First-principles data

* oxidative attack of aqueous HO2⁻ on the Si–Ge bond of the SiH2(GeH3)–GeH3 cluster model of SiGe, extra explicit H2O: 6, etchant: 1 mol/L, reaction type: multistep oxidation: ωB97M-V/SMD//B3LYP-D4 (remark: this method missed its lab check; the change with temperature is unreliable; ωB97M-V's barriers for Ge and SiGe are far above those from measured etch rates) ΔG‡ at 80 °C (maximum rise in G from the reactants or any prior minimum) 65.9 kJ mol⁻¹, base-10 logarithm of the per-bond Eyring rate in s⁻¹ at 80 °C and an etchant concentration of 1 mol L⁻¹ 3.1
* decomposition of H2O* into OH* and H* over Ir(211) with MeCp preadsorbed at 1.6 × 10¹⁴ cm⁻², 1.82 nm² surface supercell: r2SCAN+rVV10//rev-vdW-DF2 (remark: the same calculation in rev-vdW-DF2 missed its lab check on clean surfaces' barriers; any barrier to entering the layer is left out) apparent activation barrier, referenced to the gas-phase reactant -0.19 eV
* niobium disilicide in P6222, Li impurity, chemical potentials bounded by the elemental phases or spontaneous vacancy formation, competing compounds not considered: optB86b-vdW on r2SCAN geometries (remark: not checked against measurements) equilibrium activation energy for diffusion by the interstitial mechanism, relative to its most stable site (Nb-rich limit) 3.09 eV, equilibrium activation energy for diffusion by the interstitial mechanism, relative to its most stable site (Si-rich limit) 2.65 eV
* hydroxylated m-ZrO2(-111) surface at a bridging OH coverage of 4.5 nm⁻², band of the O-H stretch of OH bonded to Hf and two Zr (one mode per cell) at the reacting site before the step O-H* + O-HfCl3* → (O)2HfCl2* + HCl (earlier: HfCl4 binds at O-H and loses Cl as HCl), 1.3 nm² supercell: r2SCAN+rVV10 mean length of the bonds involved in the stretch 0.967 angstrom, longitudinal interatomic force constant (Cartesian IFC) of the bond 47.0 eV/Å²
* Mn adatom on a freestanding 2H-WS2 monolayer: r2SCAN+rVV10+SOC (remark: such values missed their lab check) E(1+/2+) - E_VBM -0.88 eV, E_CBM - E(1+/2+) 2.59 eV, (+2/+1) charge transition level relative to the vacuum level -6.60 eV, E(0/1+) - E_VBM 1.19 eV, donor ionization energy (0/1+) 0.52 eV, (+1/0) charge transition level relative to the vacuum level -4.53 eV
* wurtzite GaN in P63mc, Al on Ga's site next to Sn on Ga's site, charge +1, atom: Al with 4 N at 1.87 to 1.91 Å, part of the defect: r2SCAN ΔSCF (remark: such values missed their lab check, which had only other elements) Al 2p BE shift referenced to the aluminum-on-gallium defect with charge 0 0.43 eV, initial-state component of the Al 2p XPS chemical shift, referenced to aluminum substituting for gallium in the 0 charge state 0.43 eV, final-state screening term in ΔEB(Al 2p) relative to Al_Ga(q = 0) 0.00 eV
* gaseous SnMe3(NHMe), name: trimethyl(methylamido)tin: CCSD(T)//ωB97X-D3(BJ) (remark: not checked against measurements) ionisation energy (vertical) 8.21 eV, IP_ad 7.55 eV
* elementary step Co(CH2CHCH2)(CO)3* → Co(CH2CHCH)(CO)3* + H* on the Si termination of CoSi2(111) at 6.1 nm⁻² Co precoverage, 1.49 nm² surface supercell: r2SCAN+rVV10//rev-vdW-DF2 (remark: the same calculation in rev-vdW-DF2 missed its lab check on clean surfaces' barriers; a bond is so stretched that an adsorbate may be little more than its pieces; may include the slab's own magnetism; further bonds break past the saddle) activation barrier relative to the adsorbed reactant 1.52 eV
* tungsten (110) surface, bare before adsorption, with 1.2 × 10¹⁴ Br atoms/cm² adsorbed, reaction 1/2 Br2(g) → Br(surface), surface unit cell of 0.85 nm²: RPBE//r2SCAN+rVV10 (remark: r2SCAN+rVV10 missed its lab check) mean ΔE_rxn from zero up to this coverage -2.15 eV
* N replacing O near the interface of an amorphous HfO2 layer on amorphous SiO2, distance to interface 1 = 1.3 Å, in a-HfO2, Hf coordination number 3: hybrid DFT (HSE06) (remark: one site in one model; a nearby site is lower; a lower state of another sort isn't counted; includes a wider rearrangement of the stack; not converged with the cell's size; an unsure charge correction; this method missed its lab check) effective electron correlation energy, U_eff, of the defect in charge state +4 -0.26 eV, effective electron correlation energy, U_eff, of the defect in charge state +3 -0.44 eV
* bare TiN(100), ordered monolayer of the sulfonic acid C6H6O3S (R-SO3H → RSO3* + ½ H2, R = phenyl), 3.74 molecules per nm², 1 per cell: rev-vdW-DF2 (remark: this kind of calculation missed its lab check; such changes were mostly too negative) Φ_coated − Φ_uncoated 0.45 eV
* H2* on Al-terminated D0₂₃ (tI16) ZrAl3(110): r2SCAN+rVV10//rev-vdW-DF2 (remark: the same calculation in rev-vdW-DF2 missed its lab check on binding energies) harmonic free energy of adsorption at 10 Pa and 200 °C 0.63 eV, harmonic free energy of adsorption at 10 Pa and 300 °C 0.76 eV, harmonic free energy of adsorption at 10 Pa and 400 °C 0.89 eV
* H3PO4-mediated Si–N bond cleavage in the SiF3-N(SiH3)2 cluster model of SiN_x in water, 1 explicit waters beyond the reactants, c(etchant) = 1 mol/L, associative: ωB97M-V/SMD//B3LYP-D4 (remark: this method missed its lab check) reactant complex (RC) electronic energy relative to infinitely separated reactants -31.6 kJ mol⁻¹, electronic energy of the first saddle point (Si–O bond formation) measured from the separated reactants -32.9 kJ mol⁻¹, relative electronic energy of the first intermediate (adduct, separated reactants = 0) -49.3 kJ mol⁻¹, ΔE(TS2, H transfer) relative to separated reactants -20.3 kJ mol⁻¹, ΔEel(separated reactants → adduct IM2) -54.6 kJ mol⁻¹, TS3 electronic energy (Si-N bond breaks, vs. free reactants) -37.1 kJ mol⁻¹
* amorphous indium zinc oxide with an atomic In:Zn ratio of 1:1, O atom (bonded to 2 In and 2 Zn; 3.79 Å from the defect) at interstitial H (charge -1; as H on metal; nearest metals Zn at 1.7 Å, Zn at 1.8 Å, Zn at 2.8 Å, Zn at 3.1 Å and In at 3.5 Å): HSE06 on r2SCAN geometries (remark: such values missed their lab check; a learned potential made the glass; usually not the lowest form at this charge) C_Q (e²qQ/h) of ¹⁷O 2.85 MHz
* amorphous indium zinc oxide with an atomic In:Zn ratio of 1:5, O atom (bonded to 1 In and 3 Zn; 2.99 Å from the defect) at an O vacancy (charge 0; the missing O was bonded to 1 In and 3 Zn; nearest metals Zn at 1.3 Å, Zn at 1.5 Å, Zn at 2.1 Å, In at 2.6 Å and In at 3.4 Å): LAK on r2SCAN geometries (remark: such values missed their lab check; a learned potential made the glass; includes a lasting rearrangement of the glass) C_Q (e²qQ/h) of ¹⁷O 2.04 MHz
* clean (100) surface of MgO, one impact of a neutral 15 eV Ar atom, normal-incidence trajectory aimed 0.1 Å off the highest atom (O), 0.09 Å from O at the top and 0.10 Å from Mg at depth 2.1 Å below the top, slab at 0 K, depths from the highest host atom, positive downward: r2SCAN molecular dynamics (remark: the total energy wasn't well conserved; one trajectory, not a mean) projectile KE after 1.3 fs 15.03 eV, projectile KE after 8.9 fs 14.94 eV, projectile KE after 16.7 fs 13.86 eV, projectile KE after 25.2 fs 8.11 eV, projectile KE after 27.3 fs 6.26 eV, projectile KE after 52.2 fs 0.57 eV